Computed values

Q: What does r²SCAN give for tetragonal Sc4Ni3Ga16 [P4/mmm, no. 123]?
A: The mean ε2 over 800–2500 nm (interband only, no Drude term) is 42.

Task: estimate the r²SCAN+rVV10 result for orthorhombic Mg2ZnBi2 [Ibam, no. 72].
Answer: mean ε2 over 800–2500 nm (interband only, no Drude term) 12